Within vdW-DF-cx, CrS2 in I-42d is found to have a calculated band gap of 0.00 eV.